Computed values

crystal & theory & remark & calculated Tauc gap [eV] \\
\hline
amorphous As20Si9Te41Se30 & r2SCAN with HSE06's shift & a learned potential made the glass; this method failed a lab check: Tauc gap, between like materials & 0.988 \\
amorphous Ge$_{0.28}$Sb$_{0.34}$Te$_{0.38}$ & r2SCAN with HSE06's shift & a learned potential made the glass; this method failed a lab check: Tauc gap, between like materials & 0.307 \\